Simulation summary

γ-Ge2SiN4 (ε_biax = +3% in the (111) plane, all other strains zero) was studied in PET-OMat-S (machine-learned potential), where its E_strain equals 31.26 meV/atom and its mean in-plane normal stress in the tension-positive convention equals 16.28 GPa.
Within DFT (PBEsol), monoclinic Ru3Zn2Ge (ruthenium zinc germanide) in P2/m is found to have a volume per atom of 13.3 Å^3/atom.
Within r2SCAN+rVV10, tetragonal Zr8Fe3Ge (zirconium iron germanide) in P422 is found to have a calculated bandgap energy of 0.00 eV.
Au5InAl4 in P4/mmm was studied in TM, where its calculated bandgap energy equals 0.00 eV.
Within HISS, rhombohedral Cd3Hg2S4Se in R3m ((0001) biaxial strain, ε = +1%) is found to have a calculated bandgap energy of 1.16 eV.
tetragonal BeLi2Cl4 (beryllium lithium chloride) in I-42m was studied in TM, where its E_form equals -1.74 eV per atom. When BeLi2Cl4 (phase not stated) is measured, the formation enthalpy is -1320 kJ/mol (298 K).
Within HSE06 hybrid DFT, tetragonal YGe2NbO8 in I-4 is found to have an E_form of -2.48 eV per atom.
Co2TaSi2 in I4/mmm was studied in PBEsol+DMFT, where its largest screened d-shell local moment in the paramagnetic phase equals 0.096 μ_B, its max. instantaneous d moment equals 1.335 μ_B and its mass enhancement m*/m equals 1.213.
hexagonal ZrIrGe (zirconium iridium germanide) in P-6m2 was studied in MACE-MPA-0 (machine-learned potential) (remark: without LO-TO splitting), where its ω_max(Γ) equals 215 1/cm.
hexagonal intermetallic Zr3IrCu2Zn3 in P-62m was studied in BEEF-vdW, where its volume per atom equals 16.8 Å^3/atom.
tetragonal MgCdZn2S4 (magnesium cadmium zinc sulfide) in I-42m (ε = +1.5% along [110], all other strain components zero) was studied in DFT (PBEsol), where its calculated bandgap energy equals 1.91 eV.
rhombohedral Ga2Al3As5 (gallium aluminum arsenide) in R3m (lattice parameters set to Ga2Al3P5 values) was studied in r2SCAN meta-GGA, where its average distance from each atom to its closest neighbor equals 2.367 Å and its average nearest-neighbor distance at the 4-coordinate As site equals 2.368 Å.